Simulation summary

LAK ΔSCF on r²SCAN geometries run on amorphous multicomponent oxide with In, Ga and Zn cations in a mole ratio of 2:1:2, Ga atom (neighbours O at 1.81, 1.83 and 1.91 Å; H at 1.52 Å; nearest metal In at 3.01 Å; 1.52 Å from the defect) at an O vacancy with one H 3.5 Å away (charge -1; as H on metal; the missing O was bonded to 1 In, 1 Ga and 1 Zn; the metals nearest to the vacant site are Zn at 1.7 Å, In at 1.9 Å, In at 2.4 Å, Zn at 3.3 Å and In at 3.4 Å) (remark: not checked against measurements; a learned potential made the glass; it may ionize in a larger cell; metals trap two of the electrons, and in HSE06 such forms are almost never as stable as charge +1; without the cell's charged background, about 0.2 eV higher per unit of positive charge) finished: XPS chemical shift ΔEb of the Ga 2p level relative to its mean in the defect-free film = 0.09 eV
DD-r²SCAN run on alpha-quartz SiO2 [P3221], Zr on Si's site next to interstitial O, net spin 1 μB at charge -1 and 0 μB at charge -2, in a metastable form at charge -1 (remark: such values missed their lab check) finished: structural relaxation energy of the q = -1 state from the atomic positions of the q = -2 state = 2.04 eV, SHR in charge state -1, from the geometry of charge state -2 = 54, accepting-mode phonon energy ħΩ for charge state -1, along the -1/-2 configuration coordinate = 33 meV, structural relaxation energy of the q = -2 state from the atomic positions of the q = -1 state = 2.22 eV, SHR in charge state -2, from the geometry of charge state -1 = 50, accepting-mode phonon energy ħΩ for charge state -2, along the -1/-2 configuration coordinate = 40 meV
r²SCAN+rVV10 run on ZrSSe monolayer (Se-Zr-S from the bottom) on ZrS₂, the upper layer displaced by 5/6 of the long diagonal of the cell relative to AbC CaB stacking, commensurate cell strained to a common lattice, A/B/C lettering from the lowest plane up, upper case for anions, AbC AbC at a shift of 1/3 (remark: not checked against measurements) finished: stacking energy relative to AbC AbC = 53.86 meV per unit cell, vertical distance between the nearest atomic planes of adjacent layers = 3.423 Å, ΔV (top vacuum − bottom vacuum) = 73.2 mV
HISS run on hexagonal GaN, Mg substitutional on Ga paired with a vacant N site (MgGa–VN), overall spin moment 1 μB when the defect charge is +1, 0 μB when it is 0 (remark: one charge is never the lowest (negative U); such barriers missed their lab check, and real ones can be far lower) finished: electron capture barrier Eb (classical, CCD, initial charge state q = +1) = 0.81 eV, Marcus barrier for electron capture in charge state +1 = 0.79 eV, Marcus barrier height for hole trapping at the defect with charge 0 = 0.01 eV
HSE06 run on C [Fd-3m], Al on C's site next to N on C's site, charge +1, spin 1/2, about Cs symmetry, nucleus: Al with 1 N at 1.76 Å and 3 C at 1.76 to 1.80 Å, part of the defect, 1.79 Å from the atom with the most spin (remark: probably depends on the cell's size; the isotropic part lacks core polarization) finished: ²⁷Al isotropic hyperfine coupling constant = -43.4 MHz, ²⁷Al anisotropic hyperfine constant b (A∥ = a + 2b) = 21.8 MHz
PW6B95-D3(BJ)//ωB97X-D3(BJ) run on gas-phase protolysis Cu(P(CH3)3)(acac) + HCl → Cu(P(CH3)3)Cl + Hacac, Hacac: acetylacetone (enol), acac: acetylacetonate (remark: the same calculation in ωB97M-V missed its lab check on activation energies) finished: ΔH‡ (298 K, singlet path, vs. separated reactants) = -35.2 kJ/mol
HSE06 run on amorphous multicomponent oxide with In, Ga and Zn cations in a mole ratio of 2:3:1, O vacancy with one H 3.0 Å away (charge 0; as H on metal; the missing O was bonded to 2 Ga and 1 Zn; the metals nearest to the vacant site are Zn at 2.1 Å, In at 2.1 Å, In at 2.5 Å, Ga at 3.2 Å and Ga at 3.6 Å) (remark: not checked against measurements; a learned potential made the glass) finished: relative energy E_rel (zero at the mean of the two neighboring charge states, positive for a never-stable form) = 0.81 eV
TASK run on Hf-on-Mo substitution near the interface between an amorphous HfO₂ overlayer and a MoS₂ monolayer, 3.0 Å from interface 2 on the monolayer MoS₂ side, 6-fold S-coordinated site (remark: one site in one model) finished: CTL (-1/-2) referenced to the VBM of single-layer MoS₂ = 1.15 eV
r²SCAN + Boltzmann transport run on monoclinic CoGe (remark: this method missed its lab check) finished: electron–phonon-limited resistivity ρxx(373 K) along a = 65.4 micro-ohm cm, yy component of the phonon-limited resistivity tensor at T = 373 K, b direction = 8.00 micro-ohm cm, phonon-limited resistivity at 373 K, zz component = 47.0 micro-ohm cm, ρxz at 373 K (phonon-limited) = 0.877 micro-ohm cm, direction-averaged phonon-limited resistivity at 373 K = 18.6 micro-ohm cm
HSE06 run on theta-Al₂O₃ [No. 12], F substitutional on O (FO), O sublattice position coordinated by 3 Al atoms, mean separation 1.79 Å, total spin magnetization 1 μB (charge state 0), 0 μB (charge state -1), metastable state of the -1 defect (remark: one charge is never the lowest (negative U)) finished: generalized coordinate change ΔQ, charge states 0/-1 = 2.90 amu^½ Å, largest atom displacement on changing charge state, 0/-1 = 0.47 Å
LC-ωPBE-D3(BJ)/SMD//B3LYP-D4 run on the aqueous cleavage of the Si-N bond of SiF3-NHSiF3 (a cluster model of silicon nitride) by H3PO4, 3 further explicit waters, etchant at 1 mol/L, an alternative to the lowest path found, associative path (remark: this method missed its lab check; ωB97M-V's Si-N barriers are far below those from measured etch rates) finished: Gibbs free energy of activation ΔG‡ at 25 °C for the greatest climb from the reactants or any previously reached minimum = 45.8 kJ/mol
r2SCAN run on F-segregated Cu(111)/Ti(0001) coincidence interface, energetically preferred site, coverage of one solute per 0.66 nm², surface cells matched 4:3, misorientation 30°, Ti in-plane strains -0.6% and -0.6% (remark: an idealized interface, with no sites tried inside the Ti) finished: closest F-Ti separation at the solute atom = 1.96 Å, Hirshfeld spin moment of the F solute = 0.00 μ_B, Voronoi atomic volume of segregated F = 11.2 Å^3
DD-PBE0 on r²SCAN geometries run on extra Ir atom in amorphous SiOₓ with x = 1.75, defect charge 0, ensemble average over cells (remark: not checked against measurements; the glass is a bond-switching model) finished: diffusion barrier for 10 Å of travel starting at the global-minimum site = 3.65 eV
PBEsol run on zincblende SiC, Fe substitutional on C (FeC), charge state +3, 3 unpaired electrons, off-site Fe resembling a vacancy-interstitial pair (remark: from a small supercell, whose images affect the defect strongly) finished: minimum principal value of the onsite force-constant tensor Φii of the iron atom = 16.2 eV/Å², middle eigenvalue of the on-site force-constant matrix of Fe = 22.0 eV/Å², maximum principal value of the onsite force-constant tensor Φii of the iron atom = 22.0 eV/Å²
r²SCAN on r²SCAN+rVV10 geometries run on surface-fluorinated rutile TiO₂(110) (5.2 F_t and 5.2 F_br per nm²), O atom (bonded to H and C, and to Ti of the surface; donating an H bond to F) of intact adsorbed MeOH, coverage 0.87 × 10¹⁴ cm⁻² (remark: one of several forms of this termination; the surface is metastable, as it has a lower form) finished: Bader charge on O in the ground state = -1.19 e, Bader charge of O with the core hole (hole charge included) = -0.76 e, increase in the adsorbate's Bader electron population with the core hole (an overestimate of the charge transfer) = 0.23
DD-PBE0 on HSE06 geometries run on hexagonal La2O3 [P-3m1], F on O's site next to Zr on La's site, charge +1, spin 1/2, on the O site with 6 La at a mean 2.73 Å, about C1 symmetry, nucleus: La with 7 O at 2.37 to 2.97 Å, 3.57 Å from the atom with the most spin finished: local spin population from Voronoi analysis = 0.068 electrons